DFT results

crystal & space group & system & method & remark & result \\
\hline
zircon (ZrSiO$_{4}$) & - & silicon-site cadmium & DFT (r2SCAN) & - & nearest-neighbor Cd-O distance (charge state +2) 2.04 angstrom; off-center displacement of Cd (charge state +2) 1.67 angstrom; nearest-neighbor Cd-O distance (charge state +1) 2.01 angstrom; off-center displacement of Cd (charge state +1) 1.38 angstrom; nearest-neighbor Cd-O distance (charge state -1) 1.95 angstrom; off-center displacement of Cd (charge state -1) 0.56 angstrom \\
ZnInGaO4 & R3m & Cd on Ga's site & hybrid DFT (HSE06) & - & nearest-neighbor Cd-O distance (charge state +1) 2.10 angstrom; off-center displacement of Cd (charge state +1) 0.06 angstrom \\
ceria (CeO$_{2}$) & No. 225 & cerium-site cadmium & DD-RSH-CAM & this charge state isn't settled & nearest-neighbor Cd-O distance (charge state -2) 2.46 angstrom; off-center displacement of Cd (charge state -2) 0.00 angstrom \\